First-principles data

[HSEsol] Sr5N2Se2 (C2/m, no. 12), (110) surface plane, 9.2 Å thin film (remark: doubtful: it includes the strain energy of another functional's geometry): surface energy = 0.6 J m⁻²
[PET-OMat-S (machine-learned potential)] RhPd (P3m1), (11-20) surface, 6.8 Å film: surface energy = 1.8 J m⁻²
[rev-vdW-DF2] TiPd2Sn (I4/mmm), (100) surface, 6.4 Å film (remark: doubtful: it includes the strain energy of another functional's geometry): surface energy = 1.6 J m⁻²
[PET-OMAD-S (machine-learned potential)] La2GaAl2Ge (P-6m2, no. 187), (11-20) surface plane, 6.5 Å thin film: surface energy = 1.0 J m⁻²
[r2SCAN] beta-SbO2 (C2/c, no. 15), (001) surface plane, 9.1 Å thin film (remark: doubtful: it includes the strain energy of another functional's geometry): surface energy = 1.4 J m⁻²
[SG4] Zr2MoB6 (P6/mmm), (10-10) surface, 9.3 Å film (remark: doubtful: it includes the strain energy of another functional's geometry): surface energy = 3.1 J m⁻²
[r2SCAN] Pb2Sn2HgS5 (Cm, no. 8), (010) surface plane, 6.2 Å thin film: surface energy = 0.3 J m⁻²
[HSE06] Ba2NbN3 (C2/c), (001) surface, 6.6 Å film: surface energy = 0.7 J m⁻²
[PBEsol] Rb2AsOF5 (I4mm, no. 107), (100) surface plane, 11.8 Å thin film: surface energy = 0.1 J m⁻²
[OFR2] CuSn2 (Fm-3m, no. 225), (111) surface plane, 7.4 Å thin film (remark: doubtful: it includes the strain energy of another functional's geometry): surface energy = 0.5 J m⁻²
[HISS] Sc4SbBi3 (P2/c), (010) surface, 8.3 Å film (remark: doubtful: it includes the strain energy of another functional's geometry): surface energy = 1.0 J m⁻²
[r2SCAN] NbAuAl (I4mm, no. 107), (100) surface plane, 8.9 Å thin film: surface energy = 1.9 J m⁻²
[r2SCAN+D4] SrZnO2 (Pnma), (010) surface, 6.6 Å film: surface energy = 1.2 J m⁻²
[HSE06] NaHF2 (Pnnm, no. 58), (001) surface plane, 5.2 Å thin film: surface energy = 0.3 J m⁻²
[PBEsol] MgSc2Co (P4/mmm, no. 123), (110) surface plane, 8.8 Å thin film: surface energy = 1.2 J m⁻²
[LDA] Ca2Cu3 (P-3m1, no. 164), (11-20) surface plane, 8.2 Å thin film (remark: doubtful: it includes the strain energy of another functional's geometry): surface energy = 1.0 J m⁻²